DFT results

monoclinic CaI2·2H2O in C2/m by r2SCAN+rVV10 -> dNN(O–H) 0.97 Å, dNN(Ca–O) 2.30 Å, dNN(H–I) 2.60 Å
rhombohedral CeTlNa2Br6 in R3 by r2SCAN+U -> opposite-spin valence band edge below the VBM 0.79 eV, energy of the other spin channel's band edge above the conduction band minimum 0.85 eV
rhombohedral UTl2Te3O12 in R-3m by DFT-r2SCAN -> DOS at EF 0.095 per eV per atom
BaGdAgTe2Se in Cmcm by r2SCAN+rVV10 -> Vzz at the Ag nucleus -0.99 ×10²¹ V/m², η of the EFG at Ag 0.11, Vzz at the Ba nucleus 0.98 ×10²¹ V/m², η of the EFG at Ba 0.03, magnitude of the Ba quadrupole coupling constant 5.60 MHz, highest Ba NQR frequency 2.80 MHz